Calculations on Zr3B2N2 (space group #187) with r²SCAN yield a net magnetic moment of 0.00 μB per atom.